| Compound | Space group | System | Theory | Result |
|---|---|---|---|---|
| IrZr2(101) | I4/mcm, #140 | 8.5 Å thin film | PBEsol | mean distance to the nearest neighbour 2.648 Å; distance between the film's outermost nuclei 6.956 Å; shortest distance between two atoms 2.614 Å |
| La4N2S3(100) | Pnnm, #58 | 10.2 Å thin film | PBE | mean distance to the nearest neighbour 2.526 Å; distance between the film's outermost nuclei 11.45 Å; shortest distance between two atoms 2.274 Å |
| CdSb-type zinc monoantimonide(010) | - | 3.9 Å thin film | PBE | mean distance to the nearest neighbour 2.586 Å; distance between the film's outermost nuclei 2.131 Å; shortest distance between two atoms 2.541 Å |
| Zn2NbZr(010) | Amm2, #38 | 6.3 Å thin film | PBE | mean distance to the nearest neighbour 2.627 Å; distance between the film's outermost nuclei 4.978 Å; shortest distance between two atoms 2.476 Å |
| bismuth oxytelluride(101) | I4/mmm, #139 | 11.5 Å thin film | PBE | mean distance to the nearest neighbour 2.416 Å; distance between the film's outermost nuclei 9.823 Å; shortest distance between two atoms 2.187 Å |
| CdI2-type hafnium diselenide | - | 2D form, 3-layer stack | PBE+D3(BJ) | mean distance to the nearest neighbour 2.668 Å; height between the outermost atoms 15.34 Å; mean spacing of the layers 6.087 Å |
| magnesium silicide | - | (111) slab, ca. 15 Å thick, outermost magnesium exchanged for calcium | PBEsol | mean distance to the nearest neighbour 2.759 Å; height between the outermost atoms 13.43 Å; distance from a replaced site to the nearest atom of the rest of the film 2.853 Å |
| NaSb(001) | P21/c, #14 | 5.6 Å thin film | PBE | mean distance to the nearest neighbour 3.041 Å; distance between the film's outermost nuclei 3.996 Å; shortest distance between two atoms 2.905 Å |
| orthorhombic germanium monosulfide | - | 2D form, thickness 1 layer | rev-vdW-DF2 | mean distance to the nearest neighbour 2.413 Å; height between the outermost atoms 2.584 Å; lattice constant a 3.640 Å; lattice constant b 4.398 Å |
| Pt2S2SeTe | Cm | (010) surface, 5.6 Å film | LDA | mean distance to the nearest neighbour 2.377 Å; distance between the film's outermost nuclei 3.661 Å; shortest distance between two atoms 2.262 Å |
| Cu5Ir(100) | C2/m, #12 | 6.3 Å thin film | PBEsol | mean distance to the nearest neighbour 2.530 Å; distance between the film's outermost nuclei 4.210 Å; shortest distance between two atoms 2.516 Å |
| NaSbO2 | C2/c | (001) surface, 8.7 Å film | r²SCAN | mean distance to the nearest neighbour 2.042 Å; distance between the film's outermost nuclei 6.564 Å; shortest distance between two atoms 1.902 Å |
| Hf2Se3S | Cm, #8 | 2D form, 3-layer stack | PBE+D3(BJ) | mean distance to the nearest neighbour 2.605 Å; height between the outermost atoms 15.31 Å; mean spacing of the layers 6.040 Å |
| AuCu3-type ScIn3 | Pm-3m | (111) surface, 5.1 Å film | PBEsol | mean distance to the nearest neighbour 2.998 Å; distance between the film's outermost nuclei 2.829 Å; shortest distance between two atoms 2.998 Å |
| AlGaN2(100) | Pmn21, #31 | 4.7 Å thin film | PBEsol | mean distance to the nearest neighbour 1.840 Å; distance between the film's outermost nuclei 3.229 Å; shortest distance between two atoms 1.797 Å |
| PtPdGe2 | P21/m | (010) surface, 3.6 Å film | PBEsol | mean distance to the nearest neighbour 2.503 Å; distance between the film's outermost nuclei 2.784 Å; shortest distance between two atoms 2.490 Å |
| B2Te5(100) | I4/m, #87 | 8.0 Å thin film | PBE | mean distance to the nearest neighbour 2.347 Å; distance between the film's outermost nuclei 6.469 Å; shortest distance between two atoms 2.248 Å |
| zinc tin antimonide(11-20) | R3m, #160 | 8.9 Å thin film | PBEsol | mean distance to the nearest neighbour 2.674 Å; distance between the film's outermost nuclei 7.398 Å; shortest distance between two atoms 2.577 Å |
| thallium gallium disulfide | P3m1, #156 | 2D form, 4-layer stack | PBE+D3(BJ) | mean distance to the nearest neighbour 2.483 Å; height between the outermost atoms 28.68 Å; mean spacing of the layers 7.887 Å |
| molybdenum diboride(10-10) | P63/mmc, #194 | 7.6 Å thin film | PBEsol | mean distance to the nearest neighbour 1.886 Å; distance between the film's outermost nuclei 5.475 Å; shortest distance between two atoms 1.665 Å |
| tungstenite (tungsten disulfide) | P63/mmc, #194 | 2D form, 2-layer stack | rev-vdW-DF2 | mean distance to the nearest neighbour 2.417 Å; height between the outermost atoms 9.384 Å; mean spacing of the layers 6.228 Å |
| SnGeO4 | P-421m | (100) surface, 4.7 Å film | PBE | mean distance to the nearest neighbour 1.811 Å; distance between the film's outermost nuclei 4.258 Å; shortest distance between two atoms 1.766 Å |
| galena (lead(II) sulfide) | Fm-3m, #225 | (001) face, 15.0 Å thin film | PBE | mean distance to the nearest neighbour 2.857 Å; distance between the film's outermost nuclei 11.80 Å; shortest distance between two atoms 2.813 Å |
| 1T-Nb2CS2 | - | 2D form, thickness 1 layer | PBE+D3(BJ) | mean distance to the nearest neighbour 2.329 Å; height between the outermost atoms 5.666 Å; lattice constant a 3.246 Å |